Calculated properties

tetragonal Au₄Zr in I4/m by DFT-r2SCAN → DOS near E_F (about ±0.2 eV) 0.353 states/eV per atom
tetragonal AlNi₂Ti₃ in P4/mmm by DFT-PBEsol → DOS near E_F (about ±0.2 eV) 1.114 states/eV per atom, Voigt–Reuss–Hill shear modulus 47.31 GPa, Hill Young's modulus E_H 127.9 GPa, elastic stiffness constant C11 180.9 GPa, elastic stiffness constant C12 115.5 GPa, elastic stiffness constant C13 126.9 GPa
monoclinic Sn₂GeCuSe₄ in Pm by DFT (LDA) → DOS near E_F (about ±0.2 eV) 0.466 states/eV per atom
rutile WO₂, +0.5% (100) biaxial strain by DFT-HSE06 → DOS near E_F (about ±0.2 eV) 0.154 states/eV per atom
hexagonal GaAu₂Zn in P6₃/mmc by vdW-DF3-opt2 → DOS near E_F (about ±0.2 eV) 0.200 states/eV per atom
rhombohedral GaMn₄Ge₃ in R3 by DFT-r2SCAN → DOS near E_F (about ±0.2 eV) 0.564 states/eV per atom, spin polarization around the Fermi energy -37.75 %, largest atomic spin magnetic moment 2.901 μB
tetragonal NbHf₂Ge₂ in P4/mbm by HLE17 → DOS near E_F (about ±0.2 eV) 0.488 states/eV per atom
hexagonal GaTi₄C₂S in P6̄m2 by DFT-PBEsol → DOS near E_F (about ±0.2 eV) 0.287 states/eV per atom, Voigt–Reuss–Hill shear modulus 130.8 GPa, Hill Young's modulus E_H 311.1 GPa, elastic stiffness constant C11 342.6 GPa, elastic stiffness constant C12 76.95 GPa, elastic stiffness constant C13 87.20 GPa
monoclinic Ni₃ZrGe₂Si₂ in Pm, under +1.8% shear between [010] and [100] by DFT-r2SCAN → DOS near E_F (about ±0.2 eV) 0.368 states/eV per atom, energy relative to the unstrained structure 0.865 meV/atom, shear stress σ_s 1.078 GPa
trigonal Y₃PSb₂ in P3̄m1 by DFT-r2SCAN → DOS near E_F (about ±0.2 eV) 0.130 states/eV per atom
cubic PtFeTaTi in F4̄3m, constrained to the TiTaFeCo lattice by DFT (LDA) → DOS near E_F (about ±0.2 eV) 1.204 states/eV per atom, average v_F 3.497 10⁵ m/s, spin polarization around the Fermi energy 3.81 %, largest atomic spin magnetic moment 0.931 μB
cubic GaRhFeZr in F4̄3m by DFT-PBEsol → DOS near E_F (about ±0.2 eV) 0.160 states/eV per atom, average v_F 2.842 10⁵ m/s, Voigt–Reuss–Hill shear modulus 90.76 GPa, Hill Young's modulus E_H 236.4 GPa, elastic stiffness constant C11 312.7 GPa, elastic stiffness constant C12 142.8 GPa